Calculated properties

formula & space group & system & functional & remark & result \\
\hline
hexagonal CSi & P6$_{3}$mc & (0001) 1SSF(4,2), 6H polytype, Zhdanov notation read towards the Si face, 2% biaxial compressive strain in the plane & HSE06 on r²SCAN geometries & not checked against measurements & planar fault energy 2.2 mJ/m² \\
amorphous In-Ga-Zn oxide (In:Ga:Zn = 1:2:1) & - & hydroxyl's O at interstitial H (charge +1) & r²SCAN with half a core hole & such values missed their lab check; a learned potential made the glass; some sites include a lasting rearrangement of the glass & mean O K-edge XAS centroid shift over 15 sites, relative to the same atom in the defect-free structure 1.27 eV; lowest value over 15 sites of the oxygen K-edge X-ray absorption centroid shift, referenced to the same atom without the defect 0.86 eV; O K-edge absorption centroid shift relative to the same atom without the defect, maximum over 15 sites 2.13 eV; spread (1 s.d.) of the shift in the centre of gravity of the O K-edge absorption among 15 sites 0.30 eV \\
the gas-phase dissociative ionization e⁻ + SnMe3(NSi2H6) → SnMe3⁺ + NSi2H6 + 2 e⁻ & - & - & ωB97M-V//ωB97X-D3(BJ) & not checked against measurements & 0 K thermochemical threshold energy 10.07 eV \\
interstitial O in amorphous In-Ga oxide (In:Ga = 1:2) & - & at a site where it rests at charge 0 as a peroxide ion, with O bonded to Ga at 1.90 Å, Ga at 1.97 Å, and O bonded to In at 2.15 Å, In at 2.26 Å, Fermi level at the conduction band minimum, against ½O2 & HISS & a learned potential made the glass; not checked against measurements, and a related check on crystals missed; a single hole may be bound too weakly; one site in one model & formation energy in charge state -1 -0.07 eV \\